RbBaSb (Pnma, No. 62); r²SCAN; lattice thermal conductivity along the most conductive direction at 300 K (BTE, r2SCAN): 0.59 W/mK
V5SbO15 (P4/n); r2SCAN, of the electrons alone, at long wavelengths; optical anisotropy Δn: 0.403; refraction index: 2.446